| Formula | Space group | Functional | Density of states within about 0.4 eV of the Fermi level [states/eV per atom] |
|---|---|---|---|
| strontium niobium carbide SrNb₃C₆ | #160 | PBEsol | 0.371 |